KLiTe (P4/nmm)
functional: DFT-r2SCAN
shear modulus G: 13 GPa
elastic modulus (E): 32 GPa